cubic Y2O3 (space group Ia-3, no. 206), Al atom occupying an Y lattice site neighboring a Hf atom occupying an Y lattice site, charge -1, C1 symmetry, atom: the defect's Al, with 2 O as neighbours
functional: r2SCAN
angle between two Al–O bonds at the central aluminum atom: 111 deg